First-principles data

crystal & symmetry & system & method & remark & result \\
\hline
Sc₂BiO₄Br & - & (101) thin film, about 7 Å thick (on the ordered crystal's own axes) & HSEsol & - & calculated VBM–CBM gap 3.91 eV \\
orthorhombic HfZr₃O₈ & Pmm2, No. 25 & neutral Liᵢ, 24-atom cell, from the pure elements & DFT-PBE & doubtful: it includes the strain energy of another functional's geometry & E_f 2.08 eV \\
(0001) trigonal MgAl₂ surface & P3̄m1, No. 164 & 14.3 Å film & DFT-PBEsol & - & calculated VBM–CBM gap 0.00 eV \\
(010) orthorhombic Ni₂GaBi surface & Pmc2₁, No. 26 & 12.0 Å film & DFT-PBEsol & - & electron work function 4.30 eV \\
LaB2C2 & C2/m & neutral B-on-C antisite, 30-atom cell, from the pure elements & PET-MAD-S 1.6 (machine-learned potential) & - & E_f 0.55 eV \\
orthorhombic InGaAlAs₃ & Pmm2, No. 25 & - & HSEsol & - & calculated largest Eg near the Fermi energy 1.496 eV; calculated E_LUMO − E_HOMO 1.496 eV \\
Si2CGe & P3m1 & (11-20) surface, 8.6 Å film & SevenNet-0 (machine-learned potential) & - & surface energy 0.51 J m⁻² \\
MoSSe & - & Bi_Mo in a sheet, 1 in 12 & DFT-PBE & doubtful & electron work function 5.06 eV \\
cubic Ga₄As₃P & P4̄3m, No. 215 & neutral V_As, 32-atom cell, from the pure elements & DFT (LDA) & doubtful: it includes the strain energy of another functional's geometry & E_f 3.48 eV \\
CsCrCl3 & C2/m & (010) surface, 10.7 Å film & DFT-PBEsol & not the ground state & average nearest-neighbor distance 2.578 angstrom; geometric slab thickness excluding atomic radii 10.30 angstrom; smallest interatomic separation 2.344 angstrom \\
triclinic SnGeSi₂O₈ & P1, No. 1 & - & PBEsol+D3 & - & formation energy per atom -2.05 eV atom⁻¹ \\
orthorhombic MoW₂Re & Ama2, No. 40 & - & DFT-PBEsol & - & mass density 17.40 g/cm3; average nearest-neighbor distance 2.564 angstrom; unit-cell edge length a 5.004 angstrom; b 7.040 angstrom; lattice parameter c 7.041 angstrom; mean W–neighbor distance (14 nearest neighbors) 2.897 angstrom \\